Simulation summary

## OsMn2Si (No. 47)
PBEsol results
remark: doubtful
bulk modulus: 260 GPa

## Al3Cu2ZnZrSc2 (No. 38)
PBEsol results
bulk modulus: 108 GPa

## CaBa2SeO6 (No. 225)
PBEsol results
bulk modulus: 123 GPa

## SnZn2S4 (No. 82)
HSE06 results
bulk modulus: 41 GPa